First-principles data

With SG4, we obtain for neutral Va<sub>Sn</sub> in SnGe<sub>5</sub> (space group P-3m1) (simulation box of 36 atoms) a mean density of states in a window of roughly ±0.4 eV centred on E<sub>F</sub> of 0.191 states/eV per atom. With MS2, we obtain for ordered Ga<sub>0.25</sub>Al<sub>0.75</sub>As<sub>0.5</sub>Sb<sub>0.5</sub> (space group Cm) (remark: doubtful) a m<sub>e</sub>* of 0.14 m_e.